Relaxed structures from a DFT study of interstitial Zn in Al4Sb3As (P-43m)

They can include metastable forms and reference structures, such as a clean host or a free molecule. Learned potentials proposed many of the starting structures, and made any amorphous part.

A periodic cell (Al24As6Sb18Zn, charge +2), relaxed in r2SCAN+rVV10:
49
Lattice="-6.0351 -6.0351 6.0351 -6.0351 6.0351 6.0351 -6.0351 0 -12.0703" pbc="T T T"
Sb -9.037 -0.03 -9.058
Al -7.493 1.426 -7.483
As -5.996 0.019 -6.075
Sb -9.048 -3.032 -6.035
Sb -9.044 3.005 -6.031
Al -10.681 -4.657 -4.657
Al -7.41 -1.418 -4.651
Al -10.634 1.417 -4.625
Al -4.582 1.431 -4.585
Sb -12.062 -3.029 -3.031
Zn -9.041 -3.007 -3.022
Sb -15.069 -0.019 -3.012
Sb -9.045 -0.03 -3.023
Sb -3.009 -0.021 -3.042
Sb -12.048 3.004 -3.039
Sb -6.031 3.003 -3.02
Al -13.491 1.431 -1.471
Al -10.617 4.566 -1.455
Al -10.672 -1.42 -1.398
Al -4.573 -1.433 -1.436
Al -7.441 1.416 -1.433
Sb -9.026 -3.031 -0.02
As -12.088 0.016 0.024
As -5.999 0.001 0.004
Sb -9.035 3.005 -0.028
Al -13.501 -1.471 1.438
Al -7.435 -1.431 1.433
Al -10.585 1.427 1.425
Al -7.473 4.558 1.441
Al -4.562 1.445 1.456
Sb -6.023 -3.035 3.006
Sb -15.075 0.013 3.008
Sb -9.044 -0.028 3
Sb -12.052 3.005 3.007
Sb -6.022 3.004 3.005
Al -7.487 -4.589 4.565
Al -10.587 -1.484 4.582
Al -4.606 -1.436 4.582
Al -13.427 1.377 4.637
Al -7.479 1.444 4.556
Al -4.571 4.558 4.571
Sb -9.026 -3.035 6.045
As -6.042 0.002 6.008
Sb -9.049 2.998 6.007
As -6.063 5.987 5.987
As -12.011 -0.051 6.063
Al -7.468 -1.427 7.452
Al -10.589 1.446 7.485
Al -7.489 4.554 7.467

A periodic cell (Al24As6Sb18Zn), relaxed in r2SCAN+rVV10:
49
Lattice="-6.0351 -6.0351 6.0351 -6.0351 6.0351 6.0351 -6.0351 0 -12.0703" pbc="T T T"
Sb -9.042 -0.017 -9.051
Al -7.475 1.472 -7.505
As -5.995 0.077 -6.078
Sb -9.069 -2.995 -6.025
Sb -9.039 3.02 -6.033
Al -10.679 -4.647 -4.651
Al -7.425 -1.388 -4.641
Al -10.626 1.465 -4.588
Al -4.573 1.482 -4.601
Sb -12.055 -3.003 -3.035
Zn -9.052 -3.028 -3.017
Sb -6.049 -3.004 -2.997
Sb -15.073 -0.01 -2.996
Sb -9.054 0.009 -3.015
Sb -3.026 -0.007 -3.037
Sb -12.077 3.029 -3.013
Al -10.679 -1.388 -1.387
Al -4.591 -1.427 -1.434
Al -13.527 1.481 -1.43
Al -7.477 1.464 -1.443
Al -10.626 4.595 -1.443
Sb -9.034 -2.996 -0.006
As -6.027 0.019 -0.001
Sb -9.061 3.022 0.002
As -12.11 0.078 0.051
Al -13.511 -1.44 1.448
Al -7.454 -1.43 1.447
Al -4.573 1.433 1.452
Al -10.625 1.471 1.473
Al -7.477 4.55 1.474
Sb -12.062 -3.008 3.016
Sb -6.036 -3.036 3.017
Sb -15.088 0.001 3.021
Sb -9.061 -0.021 3.018
Sb -6.037 2.972 3.023
Al -7.482 -4.626 4.574
Al -10.589 -1.487 4.614
Al -4.612 -1.431 4.588
Al -7.499 1.433 4.591
Al -4.588 4.549 4.566
Al -13.456 1.387 4.656
Sb -9.018 -3.049 6.049
As -6.04 0.018 6.036
Sb -9.088 2.991 6.029
As -6.074 5.951 5.981
As -12.023 -0.085 6.094
Al -7.475 -1.428 7.469
Al -10.617 1.409 7.502
Al -7.511 4.553 7.461

A periodic cell (Al24As6Sb18Zn, charge +1, atomic moments summing to 0.4 μB), relaxed in r2SCAN+rVV10:
49
Lattice="-6.0351 -6.0351 6.0351 -6.0351 6.0351 6.0351 -6.0351 0 -12.0703" pbc="T T T"
Sb -9.034 -0.028 -9.062
Al -7.479 1.443 -7.501
As -5.987 0.037 -6.086
Sb -9.054 -3.021 -6.037
Sb -9.038 3.004 -6.037
Al -10.675 -4.66 -4.659
Al -7.411 -1.409 -4.654
Al -10.626 1.432 -4.613
Al -4.572 1.448 -4.6
Sb -12.055 -3.022 -3.039
Zn -9.04 -3.016 -3.022
Sb -15.067 -0.022 -3.01
Sb -9.041 -0.015 -3.027
Sb -3.01 -0.021 -3.047
Sb -12.057 3.007 -3.032
Sb -6.023 3.007 -3.026
Al -13.506 1.448 -1.456
Al -10.611 4.571 -1.458
Al -10.668 -1.408 -1.399
Al -4.573 -1.436 -1.442
Al -7.452 1.432 -1.444
Sb -9.024 -3.02 -0.016
As -12.093 0.038 0.031
As -6.006 0.003 -0.004
Sb -9.04 3.005 -0.018
Al -13.502 -1.464 1.438
Al -7.439 -1.437 1.434
Al -10.599 1.443 1.444
Al -4.562 1.435 1.449
Al -7.467 4.549 1.449
Sb -6.023 -3.04 3.007
Sb -15.075 -0.002 3.008
Sb -9.045 -0.028 3.002
Sb -12.06 3.012 3.018
Sb -6.024 2.986 3.009
Al -7.48 -4.611 4.563
Al -10.583 -1.489 4.588
Al -4.6 -1.44 4.579
Al -13.435 1.374 4.641
Al -7.482 1.434 4.567
Al -4.574 4.549 4.566
Sb -9.018 -3.046 6.04
As -6.035 0.002 6.015
Sb -9.06 2.99 6.012
As -6.064 5.966 5.98
As -12.01 -0.07 6.069
Al -7.467 -1.435 7.455
Al -10.597 1.424 7.488
Al -7.492 4.548 7.46

A periodic cell (Al24As6Sb18Zn, charge +2), relaxed in r2SCAN+rVV10:
49
Lattice="-6.0351 -6.0351 6.0351 -6.0351 6.0351 6.0351 -6.0351 0 -12.0703" pbc="T T T"
Sb -9.041 0.002 -9.06
Al -7.49 1.444 -7.481
Sb -9.094 -2.989 -6.098
Sb -9.066 3.017 -6.06
As -6.043 0.016 -6.027
Al -10.673 -4.589 -4.593
Al -7.485 -1.425 -4.585
Al -10.609 1.442 -4.609
Al -4.589 1.446 -4.577
Sb -12.057 3.03 -3.058
Sb -12.09 -3.015 -3.013
Sb -9.052 0.014 -3.014
Sb -3.007 0.004 -3.033
Al -10.577 -1.494 -1.485
Al -13.518 1.45 -1.531
Al -7.458 1.443 -1.455
Al -4.509 -1.36 -1.358
Al -10.702 4.519 -1.364
Sb -9.049 -3.016 0.023
As -12.066 0.009 0.004
As -6.043 0.013 0.019
As -0.009 -0.003 -0.007
Sb -9.011 3.03 -0.01
Al -13.518 -1.521 1.448
Al -1.456 -1.441 1.43
Al -7.465 -1.452 1.453
Zn -13.574 1.507 1.503
Al -10.533 1.45 1.454
Al -4.587 1.458 1.456
Al -7.459 4.593 1.456
Sb -12.045 -3.016 3.033
Sb -6.044 -3.047 3.019
Sb -9.031 -0.023 3.034
Sb -6.03 3.02 3.019
Sb -15.126 -0.05 3.052
Sb -12.003 3.047 3.055
Al -4.679 -1.363 4.516
Al -7.493 -4.587 4.604
Al -10.611 -1.446 4.604
Al -13.506 1.444 4.635
Al -7.474 1.458 4.579
Al -4.601 4.594 4.587
Sb -9.056 -3.023 6.04
As -12.059 -0.005 6.038
As -6.051 0.014 6.05
Sb -9.048 2.995 6.041
Al -7.488 -1.455 7.469
Al -10.622 1.443 7.483
Sb -9.063 -0.026 9.04

A periodic cell (Al24As6Sb18Zn, charge +2), relaxed in r2SCAN+rVV10 with forces of up to 0.13 eV/Å left:
49
Lattice="-6.0351 -6.0351 6.0351 -6.0351 6.0351 6.0351 -6.0351 0 -12.0703" pbc="T T T"
Al -7.489 1.373 -7.513
Sb -9.101 -3.046 -6.141
Sb -9.057 2.943 -6.083
As -6.043 -0.049 -6.042
Al -10.666 -4.666 -4.616
Al -7.485 -1.488 -4.603
Al -10.602 1.376 -4.625
Al -4.57 1.373 -4.597
Sb -12.047 2.962 -3.069
Sb -12.071 -3.085 -3.03
Sb -9.058 -0.064 -3.031
Sb -2.999 -0.072 -3.049
Sb -5.999 2.939 -3.022
Al -13.517 1.383 -1.551
Al -10.602 -1.535 -1.483
Al -7.462 1.371 -1.481
Al -4.518 -1.417 -1.375
Al -10.703 4.463 -1.38
Sb -9.052 -3.085 -0.016
As -12.085 -0.036 0.011
As -6.046 -0.05 0.006
Sb -9.012 2.962 -0.039
Al -13.51 -1.607 1.433
Al -7.47 -1.529 1.429
Al -10.52 1.381 1.433
Al -4.582 1.395 1.438
Al -7.457 4.518 1.434
Zn -13.672 1.531 1.547
Sb -6.04 -3.109 2.999
Sb -15.108 -0.139 3.033
Sb -9.026 -0.093 3.012
Sb -3.005 -0.069 2.986
Sb -11.981 2.979 3.03
Sb -6.026 2.952 3.001
Al -4.693 -1.41 4.491
Al -7.488 -4.655 4.578
Al -10.606 -1.515 4.583
Al -13.494 1.374 4.613
Al -7.482 1.397 4.556
Al -4.591 4.523 4.565
Sb -9.05 -3.092 6.018
As -12.05 -0.074 6.024
As -6.056 -0.044 6.033
Sb -9.052 2.939 6.019
As -6.039 5.959 6.006
Al -7.481 -1.53 7.453
Al -10.611 1.379 7.469
Al -7.485 4.519 7.45
Sb -9.054 -0.096 9.02

A periodic cell (Al24As6Sb18Zn, charge +1, atomic moments summing to 0.4 μB), relaxed in r2SCAN+rVV10 with forces of up to 0.16 eV/Å left:
49
Lattice="-6.0351 -6.0351 6.0351 -6.0351 6.0351 6.0351 -6.0351 0 -12.0703" pbc="T T T"
Al -7.451 1.486 -7.55
Sb -9.043 -2.978 -6.101
As -6.045 -0.017 -6.131
As -12.008 0.076 -6.062
Sb -8.979 3.057 -6.069
Al -4.618 1.43 -4.729
Al -10.567 -4.544 -4.612
Al -13.45 -1.365 -4.634
Al -7.472 -1.43 -4.641
Al -10.554 1.504 -4.616
Al -13.482 4.607 -4.614
Sb -12.028 -2.966 -3.062
Sb -5.984 -2.953 -3.061
Sb -8.991 0.046 -3.051
Sb -2.965 0.099 -3.067
Sb -12.026 3.048 -3.063
Al -16.589 -1.423 -1.481
Al -10.607 -1.364 -1.487
Al -4.538 -1.37 -1.5
Al -13.492 1.504 -1.506
Al -7.419 1.521 -1.506
Al -10.573 4.61 -1.508
As -12.045 0.076 -0.054
As -5.932 0.127 -0.108
Sb -9.023 -2.944 -0.033
As -18.015 -0.015 0.016
Sb -8.998 3.07 -0.036
Zn -7.317 -1.269 1.266
Al -13.468 -1.365 1.387
Al -10.596 1.498 1.39
Al -4.536 1.524 1.381
Al -7.441 4.642 1.415
Al -8.888 -2.822 2.829
Sb -2.989 0.052 2.947
Sb -11.99 -2.938 2.951
Sb -6.011 -2.946 2.98
Sb -9.002 0.048 2.963
Sb -15.03 0.053 2.996
Sb -5.99 3.071 2.975
Al -7.338 -4.597 4.616
Al -4.56 -1.361 4.555
Al -10.632 -1.302 4.606
Al -13.471 1.521 4.553
Al -7.419 1.49 4.559
Sb -8.983 -2.94 5.962
As -12.072 0.103 6.04
Sb -9.014 3.072 5.971
Al -10.583 1.519 7.444
Sb -9.024 0.047 9

A periodic cell (Al24As6Sb18Zn), relaxed in r2SCAN+rVV10 with forces of up to 0.12 eV/Å left:
49
Lattice="-6.0351 -6.0351 6.0351 -6.0351 6.0351 6.0351 -6.0351 0 -12.0703" pbc="T T T"
Al -7.469 -1.388 -10.597
Sb -9.078 0.027 -9.023
Al -10.599 -1.451 -7.426
Al -7.521 1.477 -7.438
As -12.075 -5.962 -5.993
Sb -9.029 -3 -5.97
As -6.054 0.071 -5.994
Sb -9.116 3.029 -5.998
As -12.022 -0.056 -5.925
Al -7.475 -1.378 -4.56
Al -10.624 -4.554 -4.534
Al -13.537 -1.443 -4.524
Al -10.633 1.449 -4.511
Al -4.593 1.49 -4.537
Sb -12.096 -3.016 -2.969
Sb -6.017 -2.93 -2.977
Sb -3.045 0.017 -2.952
Sb -12.089 3.05 -2.971
Sb -9.044 0.031 -2.943
Al -7.481 -4.505 -1.437
Al -10.631 -1.455 -1.427
Al -16.69 -1.385 -1.388
Al -13.549 1.458 -1.429
Al -7.513 1.533 -1.368
Al -10.66 4.649 -1.394
Zn -4.719 -1.277 -1.269
As -12.148 -0.057 -0.036
Sb -9.047 -2.974 0.058
As -6.109 0.148 0.109
Sb -9.093 3.09 0.081
Al -10.753 1.419 1.403
Al -7.423 4.734 1.417
Al -13.568 -1.448 1.47
Al -7.496 -1.362 1.488
Al -4.619 1.529 1.52
Sb -6.054 -2.956 3.046
Sb -12.089 -2.969 3.063
Sb -15.089 0.027 3.068
Sb -9.081 0.076 3.057
Sb -6.093 3.082 3.086
Al -9.18 3.148 3.168
Al -7.493 -4.539 4.616
Al -10.636 -1.392 4.62
Al -7.423 1.411 4.732
As -12.028 0.132 6.011
Sb -9.079 -2.974 6.067
Sb -9.062 3.097 6.05
Al -10.623 1.535 7.498
Sb -9.095 0.033 9.07

A periodic cell (Al24As6Sb18Zn, charge +2), relaxed in r2SCAN+rVV10:
49
Lattice="-6.0351 -6.0351 6.0351 -6.0351 6.0351 6.0351 -6.0351 0 -12.0703" pbc="T T T"
Al -7.48 1.415 -7.461
Sb -9.024 -3.037 -6.073
As -6.031 -0.031 -6.053
Sb -9.056 2.994 -6.042
Al -10.531 -4.615 -4.601
Al -7.473 -1.472 -4.605
Al -10.623 1.416 -4.601
Al -4.589 1.417 -4.608
Sb -3.036 -0.056 -3.055
Sb -9.052 -0.028 -3.053
Sb -12.01 -3.015 -3.01
Sb -12.048 2.988 -3.03
Sb -6.05 2.964 -3.041
Al -4.612 -1.472 -1.476
Al -13.503 1.415 -1.483
Al -7.503 1.423 -1.462
Al -10.622 4.559 -1.453
Al -10.555 -1.391 -1.382
Sb -9.055 -3.064 -0.018
As -12.085 -0.014 -0.006
As -6.056 -0.035 -0.034
Sb -9.065 2.982 -0.02
Al -13.509 -1.479 1.43
Al -7.499 -1.472 1.413
Al -10.629 1.432 1.437
Al -4.65 1.414 1.419
Al -7.498 4.55 1.41
Zn -1.514 1.478 1.487
Sb -6.026 -3.035 2.957
Sb -15.076 -0.056 3.011
Sb -3.065 -0.079 3.026
Sb -9.054 -0.031 2.989
Sb -12.079 2.993 2.994
Sb -6.06 2.993 2.998
Al -7.493 -4.616 4.47
Al -10.72 -1.397 4.498
Al -4.554 4.514 4.528
Al -4.673 -1.54 4.645
Al -13.522 1.429 4.551
Al -7.501 1.415 4.557
Sb -9.097 -3.023 5.95
As -12.095 -0.015 6.024
As -6.05 -0.011 6.018
Sb -9.074 2.987 5.984
As -6.05 6.027 6.018
Al -10.616 1.413 7.44
Al -7.496 -1.447 7.462
Al -7.496 4.479 7.463
Sb -9.063 -0.015 9.035

A periodic cell (Al24As6Sb18Zn, charge +1, atomic moments summing to 0.4 μB), relaxed in r2SCAN+rVV10 with forces of up to 0.26 eV/Å left:
49
Lattice="-6.0351 -6.0351 6.0351 -6.0351 6.0351 6.0351 -6.0351 0 -12.0703" pbc="T T T"
Sb -9.004 -0.016 -9.067
Al -7.452 1.462 -7.521
Sb -9.02 -3.019 -6.057
Sb -9.035 3.027 -6.076
As -6.032 0.039 -6.043
Al -10.637 1.406 -4.67
Al -10.615 -4.584 -4.63
Al -7.44 -1.451 -4.625
Al -4.556 1.445 -4.618
Sb -12.049 -3.006 -3.06
Sb -2.992 -0.01 -3.058
Sb -12.041 3.024 -3.066
Sb -9.017 -0.003 -3.042
Zn -8.937 2.941 -2.911
Al -10.602 -1.457 -1.479
Al -4.51 -1.491 -1.477
Al -13.502 1.461 -1.498
Al -7.352 1.354 -1.392
Al -10.643 4.632 -1.448
As -12.015 0.048 -0.079
Sb -9.029 -3.018 -0.034
As -5.927 -0.075 0.022
Sb -9.007 3.02 -0.028
Al -13.45 -1.389 1.342
Al -7.447 -1.478 1.428
Al -10.593 1.442 1.415
Al -4.525 1.435 1.439
Al -7.42 4.617 1.409
Sb -12.046 -3.007 2.994
Sb -6 -3.043 2.981
Sb -15.057 0.006 2.978
Sb -9.023 -0.014 2.965
Sb -12.031 3.019 2.982
Sb -6.008 3.004 2.973
Al -7.459 -4.591 4.54
Al -4.553 -1.477 4.54
Al -7.45 1.426 4.537
Al -10.592 -1.425 4.568
Al -13.479 1.454 4.559
Sb -9.041 -3.036 5.982
As -6.026 -0.05 5.963
As -12.03 0.02 5.999
Sb -8.986 2.991 6.012
Al -7.476 -1.466 7.425
Al -7.443 4.612 7.426
Al -10.575 1.443 7.453
Sb -9.018 -0.017 9.016
Al -10.617 -1.438 10.578
As -12.045 0.012 12.022

A periodic cell (Al48As12Sb36Zn, charge +1, atomic moments summing to 0.5 μB), relaxed in r2SCAN+rVV10:
97
Lattice="6.0351 12.0703 6.0351 6.0351 6.0351 -12.0703 -6.0351 12.0703 -6.0351" pbc="T T T"
Sb 0 15.093 -15.091
Zn 3.016 21.139 -15.085
Al 1.43 16.654 -13.503
As 0.002 12.077 -12.07
Sb 3.023 15.093 -12.067
As -0.007 18.103 -12.064
Sb 3.021 21.124 -12.062
Al 4.573 10.646 -10.643
Al 1.444 13.524 -10.625
Al 4.594 16.64 -10.605
Al -1.457 16.655 -10.624
Al 1.433 19.542 -10.615
Al 4.607 22.717 -10.611
Sb 6.024 9.054 -9.053
Sb 0 15.093 -9.051
Sb 3.04 18.114 -9.061
Sb 6.038 21.119 -9.051
Sb 3.016 24.145 -9.053
Sb 3.017 12.075 -9.047
Sb 6.038 15.073 -9.03
Al 4.573 7.468 -7.471
Al 1.444 10.619 -7.493
Al -1.436 13.503 -7.497
Al 4.562 13.534 -7.472
Al 1.465 16.666 -7.511
Al 7.48 16.666 -7.479
Al 4.592 19.562 -7.475
Al 1.454 22.704 -7.478
Al 7.481 22.703 -7.482
Al 4.592 25.593 -7.484
Al 7.425 10.685 -7.428
As 0.048 18.146 -6.082
As 0 6.042 -6.032
Sb -3.021 9.058 -6.035
Sb 3.018 9.058 -6.036
As 0.007 12.068 -6.042
As 5.988 12.11 -5.987
Sb -3.018 15.088 -6.044
Sb 3.009 15.111 -6.027
Sb 9.035 15.074 -6.039
As 6.035 18.109 -6.032
Sb 3.031 21.139 -6.033
Sb 9.05 21.117 -6.036
Al 1.444 7.489 -4.59
Al -1.432 10.619 -4.605
Al 4.56 10.631 -4.57
Al -4.648 13.464 -4.648
Al 1.456 13.508 -4.603
Al 7.475 13.535 -4.565
Al 10.602 16.639 -4.59
Al -1.392 16.719 -4.645
Al 4.593 16.669 -4.581
Al 1.471 19.571 -4.595
Al 7.476 19.56 -4.586
Al 4.594 22.709 -4.584
Sb 3.021 6.04 -3.017
Sb 0.002 9.058 -3.011
Sb 6.045 9.076 -3.027
Sb -3.017 12.066 -3.017
Sb 3.008 12.079 -2.995
Sb 0.01 15.09 -3.014
Sb 6.037 15.103 -3.004
Sb 3.017 18.11 -3.019
Sb 9.052 18.106 -3.029
Sb -0.004 21.109 -3.035
Sb 6.025 21.122 -3.018
Sb 3.005 24.142 -3.017
Al 1.427 4.61 -1.462
Al -1.459 7.492 -1.459
Al 4.599 7.499 -1.475
Al 1.445 22.674 -1.468
Al 1.465 10.604 -1.442
Al -1.387 13.461 -1.39
Al 4.596 13.526 -1.444
Al 1.461 16.682 -1.428
Al 7.486 16.673 -1.442
Al -1.429 19.565 -1.429
Al 4.587 19.557 -1.443
As -0.011 6.048 -0.011
Sb 3.041 9.038 0.002
As 0.042 12.027 0.043
As 6.038 12.074 0
Sb 3.02 15.083 0.003
Sb 9.053 15.088 -0.009
As 0.012 18.117 0.012
Al 1.43 7.494 1.429
Al 4.592 10.631 1.445
Al 7.484 13.525 1.44
Al 4.589 16.668 1.446
Al 1.462 13.524 1.462
Al 1.457 19.565 1.457
Sb 3.019 6.047 3.019
Sb 3.018 12.065 3.019
Sb 6.035 15.082 3.016
Sb 3.017 18.102 3.018
Al 4.574 13.524 4.574
As 5.993 12.024 5.994

A periodic cell (Al48As12Sb36Zn, charge +2), relaxed in r2SCAN+rVV10:
97
Lattice="6.0351 12.0703 6.0351 6.0351 6.0351 -12.0703 -6.0351 12.0703 -6.0351" pbc="T T T"
Sb 0.005 15.094 -15.086
Zn 3.016 21.139 -15.087
Al 1.42 16.658 -13.491
As -0.002 12.071 -12.07
Sb 3.013 15.094 -12.072
As -0.016 18.093 -12.054
Sb 3.022 21.126 -12.073
Al 4.577 10.648 -10.653
Al 1.441 13.514 -10.627
Al -1.471 16.636 -10.617
Al 4.581 16.64 -10.607
Al 1.425 19.529 -10.619
Al 4.616 22.721 -10.611
Sb 6.034 9.053 -9.054
Sb 3.019 12.069 -9.055
Sb 3.029 18.119 -9.055
Sb 0.015 21.135 -9.056
Sb 6.033 21.123 -9.05
Sb 3.02 24.14 -9.052
Sb -0.005 15.085 -9.049
Sb 6.047 15.084 -9.042
Al 4.579 7.452 -7.463
Al 1.453 10.6 -7.505
Al -1.428 13.488 -7.49
Al 4.568 13.532 -7.49
Al 1.463 16.648 -7.502
Al 7.485 16.668 -7.478
Al 4.59 19.561 -7.471
Al 1.456 22.698 -7.474
Al 7.479 22.699 -7.478
Al 4.594 25.589 -7.482
Al 7.42 10.68 -7.423
As 0.017 12.058 -6.05
As 0.04 18.142 -6.072
As 0 6.036 -6.035
Sb 3.02 9.049 -6.039
Sb -3.016 9.058 -6.03
As 5.998 12.107 -5.994
Sb -3.02 15.088 -6.035
Sb 3.016 15.1 -6.022
Sb 9.047 15.082 -6.045
As 6.035 18.106 -6.034
Sb 3.023 21.133 -6.031
Sb 9.047 21.122 -6.032
Al 1.442 7.479 -4.593
Al -1.422 10.623 -4.615
Al 4.568 10.612 -4.572
Al -4.649 13.459 -4.648
Al 1.453 13.494 -4.612
Al 7.496 13.535 -4.566
Al 10.608 16.64 -4.577
Al -1.387 16.713 -4.649
Al 4.597 16.663 -4.58
Al 1.469 19.57 -4.574
Al 7.476 19.555 -4.586
Al 4.591 22.701 -4.584
Sb 0.004 3.017 -3.023
Sb 3.015 6.034 -3.016
Sb -0.002 9.06 -3.022
Sb -3.019 12.076 -3.018
Sb 3.016 12.083 -3.006
Sb 0.001 15.09 -3.014
Sb 6.04 15.097 -3.012
Sb -3.015 18.1 -3.016
Sb 3.019 18.105 -3.015
Sb 9.051 18.108 -3.026
Sb -0.01 21.117 -3.023
Sb 6.022 21.115 -3.023
Sb 3.009 24.143 -3.018
Al 1.417 4.613 -1.457
Al -1.469 7.494 -1.468
Al 4.582 7.497 -1.468
Al 1.464 10.605 -1.454
Al 1.457 22.675 -1.461
Al -1.388 13.458 -1.39
Al 4.599 13.525 -1.445
Al 1.461 16.685 -1.419
Al 7.486 16.666 -1.444
Al -1.42 19.557 -1.42
Al 4.588 19.553 -1.44
As -0.016 6.051 -0.015
Sb 3.03 9.048 0.011
As 0.04 12.035 0.039
As 6.037 12.07 0
Sb 3.021 15.088 -0.002
Sb 9.046 15.08 -0.013
As 0.016 18.118 0.014
Al 1.422 7.485 1.422
Al 4.592 10.633 1.449
Al 7.484 13.519 1.442
Al 4.592 16.663 1.445
Al 1.466 13.535 1.466
Al 1.465 19.564 1.466
Sb 3.02 12.068 3.019
Sb 3.016 18.093 3.016
Al 4.572 13.538 4.573
As 5.996 12.033 5.997

A periodic cell (Al48As12Sb36Zn), relaxed in r2SCAN+rVV10:
97
Lattice="6.0351 12.0703 6.0351 6.0351 6.0351 -12.0703 -6.0351 12.0703 -6.0351" pbc="T T T"
Sb -0.003 15.093 -15.09
Al 1.443 16.655 -13.511
Sb 3.02 9.053 -12.074
As 0.008 12.076 -12.072
Sb 3.021 15.093 -12.066
As 0 18.106 -12.067
Sb 3.021 21.128 -12.062
Al 4.582 10.631 -10.628
Al 1.452 13.521 -10.623
Al 4.605 16.639 -10.61
Al -1.45 16.658 -10.622
Al 1.445 19.553 -10.619
Al 4.594 22.704 -10.615
Sb 0.001 9.054 -9.054
Sb 6.026 9.054 -9.054
Sb 0.004 15.092 -9.054
Sb 3.039 18.11 -9.071
Sb 6.042 21.126 -9.055
Sb 3.016 24.15 -9.053
Sb 3.019 12.075 -9.049
Sb 6.036 15.074 -9.035
Al 4.581 7.48 -7.477
Al 1.449 10.623 -7.485
Al -1.442 13.515 -7.49
Al 4.564 13.533 -7.465
Al 1.463 16.674 -7.508
Al 7.481 16.657 -7.479
Al 4.592 19.559 -7.486
Al 1.45 22.701 -7.484
Al 7.486 22.696 -7.483
Al 4.59 25.592 -7.483
Al 7.433 10.671 -7.434
As 0.05 18.15 -6.088
Sb 3.017 3.019 -6.034
As -0.002 6.041 -6.028
Sb -3.019 9.058 -6.038
Sb 3.016 9.057 -6.032
As 0.002 12.071 -6.036
As 5.984 12.115 -5.985
Sb -3.018 15.09 -6.044
Sb 3.002 15.11 -6.032
Sb 9.035 15.072 -6.033
As 6.036 18.109 -6.035
Sb 3.034 21.142 -6.041
Al 1.448 7.487 -4.584
Al -1.441 10.619 -4.592
Al 4.562 10.639 -4.572
Al -4.634 13.47 -4.634
Al 1.451 13.518 -4.59
Al 7.464 13.533 -4.564
Al 10.603 16.639 -4.596
Al -1.399 16.707 -4.637
Al 4.587 16.666 -4.585
Al 1.471 19.568 -4.607
Al 7.486 19.556 -4.587
Al 4.598 22.705 -4.587
Sb -0.003 3.018 -3.016
Sb -3.016 6.038 -3.016
Sb 3.021 6.04 -3.017
Sb 0.004 9.057 -3.014
Sb 6.038 9.075 -3.033
Sb -3.016 12.063 -3.017
Sb 3 12.074 -2.997
Zn -3.018 15.088 -3.018
Sb 0.008 15.093 -3.015
Sb 6.029 15.108 -3.001
Sb 3.018 18.115 -3.02
Sb 9.054 18.104 -3.02
Sb 0.002 21.108 -3.036
Sb 3.015 24.139 -3.017
Al 1.443 4.596 -1.454
Al 4.604 7.498 -1.471
Al 1.44 22.673 -1.468
Al -1.449 7.489 -1.449
Al 1.461 10.603 -1.429
Al -1.401 13.473 -1.401
Al 4.584 13.524 -1.443
Al 1.455 16.669 -1.442
Al 7.484 16.669 -1.437
Al -1.444 19.559 -1.444
Al 4.588 19.557 -1.446
As -0.001 6.039 -0.001
Sb 3.037 9.039 0.001
As 0.045 12.027 0.045
As 6.036 12.074 0.001
Sb 3.016 15.092 0.006
As 0.003 18.111 0.003
Al 1.445 7.489 1.444
Al 4.591 10.623 1.446
Al 1.462 13.514 1.462
Al 7.483 13.521 1.45
Al 4.587 16.66 1.451
Al 1.452 19.559 1.451
Sb 3.017 6.04 3.017
Sb 3.018 12.061 3.018
Al 4.575 13.511 4.575
As 5.993 12.021 5.992
